(1 0 0) YTaIr2Sb2 surface (Pmn21, #31), 11.2 Å thin film | PBEsol | E_surf 1.7 J m-2